| Formula | Space group | Case | Theory | Remark | Defect formation energy [eV] |
|---|---|---|---|---|---|
| Nb5B2As | Fmmm | neutral B vacancy, 32-atom cell, from the pure elements | r2SCAN+SOC | - | 3.44 |
| Cl₂FRb | P4/mmm, No. 123 | neutral F vacancy (V(F)), 32-atom cell, from the pure elements | HSE06 hybrid DFT | - | 2.40 |
| Ag₄Mg₆Y | P-6m2, No. 187 | neutral Ag vacancy (V(Ag)) (9-fold site), 33-atom cell, from the pure elements | GAM | doubtful: it includes the strain energy of another functional's geometry | 0.07 |
| CaPd6As4 | P-6m2 | neutral Pd vacancy (11-fold site), 33-atom cell, from the pure elements | HSE06 hybrid DFT | doubtful: it includes the strain energy of another functional's geometry | 1.32 |
| Co2AlGe2 | P-3m1 | neutral N interstitial, 30-atom cell, from the pure elements | DFT-LDA | doubtful: it includes the strain energy of another functional's geometry | 0.71 |
| Pt5AgZn6 | Cmmm | neutral Pt vacancy (site 2 of 3), 36-atom cell, from the pure elements | BEEF-vdW | doubtful: it includes the strain energy of another functional's geometry | 1.09 |
| SnGeSeTe | R3m | neutral Te-on-Se antisite, 28-atom cell, from the pure elements | r2SCAN meta-GGA | - | 0.37 |
| Pd5CuSn2 | Pbam | neutral Sn-on-Pd antisite (site 2 of 3), 32-atom cell, from the pure elements | DFT-LDA | doubtful: it includes the strain energy of another functional's geometry | 0.96 |
| Sc2In2GaN5 | Immm | neutral Ga-on-Sc antisite, 30-atom cell, from the pure elements | HSE06 hybrid DFT | doubtful: it includes the strain energy of another functional's geometry | 4.11 |
| AlGa₅N₂P₄ | Cm, No. 8 | neutral P antisite on the Ga site (P(Ga)) (site 1 of 5), 36-atom cell, from the pure elements | r2SCAN meta-GGA | doubtful: the cell's symmetry or starting geometry may have kept it from a lower structure | 2.91 |
| Nb3Mo13 | Pm-3m | neutral Mo vacancy (site 4 of 4), 32-atom cell, Mo-rich | DFT-LDA | doubtful: it includes the strain energy of another functional's geometry | 3.75 |
| Al₂Co₅Ir | Amm2, No. 38 | neutral Co antisite on the Al site (Co(Al)) (site 1 of 2), 32-atom cell, from the pure elements | vdW-DF2 | doubtful: it includes the strain energy of another functional's geometry | 0.94 |
| Sr2Cu4GeP3 | P-4m2 | neutral Cu vacancy (site 2 of 3), 40-atom cell, from the pure elements | PET-OMat-S (machine-learned potential) | - | 0.86 |
| Ge₂IrNi₃ | Pmc2₁, No. 26 | neutral Ni vacancy (V(Ni)) (4-fold site), 24-atom cell, from the pure elements | r2SCAN meta-GGA | - | 0.51 |
| C₂Ti₂V | C2/m, No. 12 | neutral vanadium antisite on the Ti site (4-fold site), 30-atom cell, from the pure elements | r2SCAN meta-GGA | - | 0.47 |
| C₆CrMo₃Ta₂ | P3m1, No. 156 | neutral Ta vacancy (V(Ta)) (site 1 of 2), 48-atom cell, from the pure elements | r2SCAN+SOC | - | 4.36 |